DFT results

SrHf2N3 (C2/m), P incorporated on the N sublattice (P_N) (4-fold site), 1 in 15 / HSE06 (remark: doubtful: it includes the strain energy of another functional's geometry) / substitution energy 2.5 eV
Li2SnGeS4 (Cm), Ga substituting for Sn, 1 in 4 / r2SCAN+rVV10 / substitution energy 0.8 eV
ZrCoSi (P4/nmm), As incorporated on the Si sublattice (As_Si), 1 in 8 / SG4 / substitution energy -0.2 eV
Pt5AgSi (P4/mmm), Al incorporated on the Si sublattice (Al_Si), 1 in 4 / r2SCAN+SOC / substitution energy 0.2 eV
InGa7P5As3 (Pm), Si incorporated on the Ga sublattice (Si_Ga) (site 2 of 7), 1 in 28 / rev-vdW-DF2 (remark: doubtful: it includes the strain energy of another functional's geometry) / substitution energy 1.0 eV
BaScCuSe3 (Cmcm), Br incorporated on the Se sublattice (Br_Se) (4-fold site), 1 in 18 / SOGGA11 / substitution energy 1.2 eV
cation-ordered wurtzite Zn3WN4, Cd incorporated on the Zn sublattice (Cd_Zn) (site 2 of 2), 1 in 12 / PBEsol / substitution energy 1.0 eV
AgAlO2 (P63/mmc), Cr substituting for Ag, 1 in 8 / HSE06 (remark: doubtful: it includes the strain energy of another functional's geometry) / substitution energy -1.1 eV
Mg2SiO4 (Fd-3m), Zn substituting for Si, 1 in 8 / r²SCAN / substitution energy 9.0 eV
Rb2PdI6 (Fm-3m), Ba substituting for Rb, 1 in 8 / optB88-vdW (remark: doubtful: it includes the strain energy of another functional's geometry) / substitution energy -2.7 eV
M-type GdTaO4 (C2/c), Pt substituting for Ta, 1 in 4 / MACE-MPA-0 (machine-learned potential) / substitution energy 10.1 eV
Mg3Cd2Zn3Se8 (Pm), Ga incorporated on the Zn sublattice (Ga_Zn) (site 2 of 3), 1 in 6 / PET-OMat-S (machine-learned potential) / substitution energy 0.8 eV
WMoS3Se (P-3m1), As incorporated on the Se sublattice (As_Se), 1 in 6 / r2SCAN+D3(BJ)-ATM / substitution energy 1.6 eV
Hf5Si3 (P6_3/mcm), Ru incorporated on the Si sublattice (Ru_Si), 1 in 12 / HSE06 / substitution energy 1.6 eV
ordered NbAs0.5P0.5 (C2), W incorporated on the Nb sublattice (W_Nb) (site 3 of 5), 1 in 16 / TM (remark: doubtful: it includes the strain energy of another functional's geometry) / substitution energy 1.4 eV
Zr2TaMoC4 (P1), Sc incorporated on the Ta sublattice (Sc_Ta), 1 in 4 / HSE06 / substitution energy -0.2 eV